DFT results

crystal & case & functional & remark & A$_{iso}$(¹¹⁵In) [MHz] & principal value of A(¹¹⁵In) with the smallest magnitude [MHz] & ¹¹⁵In hyperfine interaction along the principal axis of second-strongest coupling [MHz] & principal hyperfine parameter A$_{ii}$ of ¹¹⁵In (largest in magnitude) [MHz] \\
\hline
InGaZnO$_{4}$ in a low-density amorphous state at 5.24 g/cm³ & In atom (neighbours O at 2.03, 2.05, 2.08, 2.11 and 2.54 Å; nearest metal Zn at 3.05 Å; 3.33 Å from the defect) at an O vacancy (charge +1; the missing O was bonded to 3 In and 1 Zn; nearest metals In at 1.6 Å, In at 2.0 Å, In at 2.8 Å, Zn at 2.8 Å and Zn at 3.3 Å) & HSE06 on r2SCAN geometries & not checked against measurements; a learned potential made the glass; this method's Ga and In couplings were 30 to 70% too small in two measured radicals; the isotropic part lacks core polarization; this form is never the stable one in HSE06 & 46.7 & 44.2 & 44.6 & 51.1 \\